{"compound": "cubic Ag3NbS4 (silver niobium sulfide)", "space_group": "P-43m, no. 215", "system": "P-on-S substitution", "method": "r2SCAN+rVV10 with HSE06 band edges", "unpaired electrons (charge 0)": 1, "unpaired electrons (charge -1)": 0.00}
{"compound": "HgZn3Te4", "space_group": "Pmn21", "system": "Hg vacancy", "method": "r2SCAN+rVV10 with HSE06 band edges", "remark": "further charges may be stable", "unpaired electrons (charge 0)": 0.00, "unpaired electrons (charge -1)": 1, "unpaired electrons (charge -2)": 0.00}